First-principles data

We ran G0W0@ωB97X-D3(BJ)//ωB97X-D3(BJ) on gaseous CF2ClI (name: chlorodifluoroiodomethane) (remark: not checked against measurements) and found that its binding energy of occupied level 10 (counted from the highest, with levels of like energy grouped) is 20.1 eV, its binding energy of occupied level 11 (counted from the highest, with levels of like energy grouped) is 22.1 eV, its binding energy of occupied level 12 (counted from the highest, with levels of like energy grouped) is 23.5 eV, its binding energy of occupied level 13 (counted from the highest, with levels of like energy grouped) is 27.4 eV, its binding energy of occupied level 14 (counted from the highest, with levels of like energy grouped) is 38.6 eV and its binding energy of occupied level 15 (counted from the highest, with levels of like energy grouped) is 40.4 eV.